Calculated properties

Compound & Space group & Functional & Result \\
\hline
La$_5$CuGa$_4$ & P4/mmm & r2SCAN & plasma energy 3.16 eV; rms electron group velocity at E$_F$ 3.62 ×10⁵ m/s; λ × ρ$_0$ 22.4 ×10⁻¹⁶ Ω m²; lowest plasma frequency ω$_p$ 2.71 eV; maximum plasma frequency 3.37 eV; resistivity–mean free path product along the best axis 19.5 ×10⁻¹⁶ Ω m² \\
La$_4$MgGe$_2$ & Cc & r2SCAN & shortest Mg–Ge bond length 2.89 Å; shortest La–Ge bond length 3.06 Å \\
PdCuAs & I4mm & r2SCAN & N(E$_F$) 0.38 per eV per atom \\
LiWF$_6$ & P$\bar{1}$ & r²SCAN+U & effective mass m$_n$* for electrons 16° away from [11$\bar{1}$] 14 m_e; effective mass m$_n$* for electrons 18° away from [1$\bar{1}$$\bar{1}$] 18 m_e; effective mass m$_n$* for electrons 14° away from [1$\bar{1}$1] 40 m_e \\